First-principles data

Compound  Symmetry  Case  Functional  Remark  Result  lab value
Ca6Mg2CN  P4/mmm  at 1 GPa  LDA  -  density of states within about 0.2 eV of the Fermi level 0.899 states/eV per atom  -
WMo6  C2/m  +0.8% biaxial strain in the (001) plane  r2SCAN  -  density of states within about 0.2 eV of the Fermi level 0.582 states/eV per atom; energy relative to the unstrained cell 2.649 meV/atom; mean in-plane stress, positive in tension 3.469 GPa  -
La4AgAuPb4  Cm  -  r2SCAN  -  density of states within about 0.2 eV of the Fermi level 0.714 states/eV per atom  -
Sc2SiSe  R-3m, rhombohedral  -  HSEsol+SOC  -  density of states within about 0.2 eV of the Fermi level 0.152 states/eV per atom; mean Fermi velocity 6.560 10⁵ m/s  -
BaZnCd6  P4/mmm, tetragonal  -1% biaxial strain parallel to (110)  MS-B86bl  -  density of states within about 0.2 eV of the Fermi level 0.467 states/eV per atom  -
Hf2RhPd3  P4mm, tetragonal  -  PBEsol  -  density of states within about 0.2 eV of the Fermi level 0.661 states/eV per atom  -
Ta6FeAlGa  P-6, hexagonal  -  r2SCAN  -  density of states within about 0.2 eV of the Fermi level 0.551 states/eV per atom  -
MnPd2Al  I4/mmm  on the lattice of MnPd2Ga  r2SCAN  -  density of states within about 0.2 eV of the Fermi level 0.400 states/eV per atom; mean Fermi velocity 5.958 10⁵ m/s; spin polarisation near the Fermi level -17.26 %; largest spin moment on one atom 3.929 μB  unstrained MnPd2Al (cubic, Pm-3m): ordered moment 4.4 μB (for Mn, 4.2 K)
HfTaV2O6  R3, rhombohedral  at a pressure of 10 GPa  r2SCAN  -  density of states within about 0.2 eV of the Fermi level 0.323 states/eV per atom; spin polarisation near the Fermi level 97.74 %; largest spin moment on one atom 2.341 μB  -
Ru2Te  P63/mmc, hexagonal  -  HSE06  -  density of states within about 0.2 eV of the Fermi level 0.767 states/eV per atom; shear modulus (Hill average) 52.93 GPa; Young's modulus (Hill average) 145.8 GPa; elastic constant C11 280.5 GPa; elastic constant C12 199.6 GPa; elastic constant C13 144.0 GPa  -
rhombohedral Bi  -  +1.5% [11-20] uniaxial strain  HSE06  doubtful: the k-mesh, or the interpolation on it, may be too coarse  density of states within about 0.2 eV of the Fermi level 0.046 states/eV per atom  -
CaCuAs  P-6m2, hexagonal  -  LDA  -  density of states within about 0.2 eV of the Fermi level 0.280 states/eV per atom; mean Fermi velocity 4.216 10⁵ m/s; shear modulus (Hill average) 46.34 GPa; Young's modulus (Hill average) 115.9 GPa; elastic constant C11 179.4 GPa; elastic constant C12 69.88 GPa  -
Mn3Fe4  I4/mmm  -  r2SCAN  -  density of states within about 0.2 eV of the Fermi level 0.771 states/eV per atom; spin polarisation near the Fermi level 44.57 %; largest spin moment on one atom 2.521 μB  -
In3Se  Imm2  -  HSEsol  -  density of states within about 0.2 eV of the Fermi level 0.266 states/eV per atom; mean Fermi velocity 9.964 10⁵ m/s  -
Nb2Ni5Al  Pmmm, orthorhombic  -  PBEsol  -  density of states within about 0.2 eV of the Fermi level 1.202 states/eV per atom  -
Co3Pd2  P4/mmm  on the lattice of Co3Ni2  PBEsol+SOC  -  density of states within about 0.2 eV of the Fermi level 0.961 states/eV per atom; largest spin moment on one atom 1.720 μB; largest orbital moment on one atom, in size 0.082 μB  -
Mo2NiCuAl6  Amm2, orthorhombic  -  PBEsol  doubtful  density of states within about 0.2 eV of the Fermi level 0.454 states/eV per atom  -
Ba2In5Al3  P-4m2, tetragonal  +1.5% biaxial strain parallel to (001)  MGGAC  doubtful  density of states within about 0.2 eV of the Fermi level 0.266 states/eV per atom  -
Hf3C2  P4/mbm, tetragonal  constrained to the Hf3B2 lattice  optB88-vdW  -  density of states within about 0.2 eV of the Fermi level 0.742 states/eV per atom  -
Sc2TiInO6  R3, rhombohedral  at a pressure of 4 GPa  LAK  -  density of states within about 0.2 eV of the Fermi level 0.362 states/eV per atom; spin polarisation near the Fermi level 100 %; largest spin moment on one atom 0.790 μB  -
CsRb3Cu2Sn2  Pm  -  mTASK  -  density of states within about 0.2 eV of the Fermi level 0.633 states/eV per atom  -
VNb5Sn2  P-4m2  +1.6% biaxial strain in the (100) plane, other dimensions held  r2SCAN  doubtful: the cells may differ in a second way, such as a distortion that only some of them made, so their differences needn't come from the stated change  density of states within about 0.2 eV of the Fermi level 1.303 states/eV per atom; energy relative to the unstrained cell 7.888 meV/atom; mean in-plane stress, positive in tension 5.206 GPa  -
Pd5S  C2/m, monoclinic  -  WC  -  density of states within about 0.2 eV of the Fermi level 0.824 states/eV per atom  -
RuCoCuAl  P4mm, tetragonal  sheared by +6.75% between the [001] and [110] axes  rev-vdW-DF2  -  density of states within about 0.2 eV of the Fermi level 1.226 states/eV per atom; mean Fermi velocity 2.503 10⁵ m/s; spin polarisation near the Fermi level -36.23 %; largest spin moment on one atom 0.961 μB  -